Calculated properties

* Ti3TaC3 (space group Cmcm), +0.8% biaxial strain in the (010) plane: HSEsol+SOC theoretical band gap 0.00 eV
* BaCa3O12 (space group C2): LDA hole mass (harmonic mean over directions) 2.477 m_e
* Fe7Co (space group Fm-3m): HSE12s net moment 3.01 μB per atom
* Ba2TlSbO6 (space group Fm-3m), -4.5% biaxial strain in the (001) plane: HSE06 density 8.226 g/cm³, mean distance to the nearest neighbour 2.140 Å, shortest distance from Tl to its first shell of neighbours 2.085 Å, longest distance from Tl to its first shell of neighbours 2.371 Å, strain normal to the (001) plane 4.057 %
* CuSnCl3 (space group Pm): RS-DDH theoretical smallest direct gap 4.112 eV
* CsLiZrF6 (space group P312): HSE06 lattice constant a 5.505 Å, lattice constant c 6.517 Å, density 3.350 g/cm³, mean distance to the nearest neighbour 2.133 Å, shortest distance from Li to its first shell of neighbours 2.074 Å, longest distance from Li to its first shell of neighbours 2.074 Å
* SrNi2In2 (space group C2/m): PET-OMat-S (machine-learned potential) lowest optical phonon at the zone centre (negative if imaginary) 91.97 cm⁻¹
* C20H10N4Se2 (space group P-1): rVV10 volume 11.0 Å³ per atom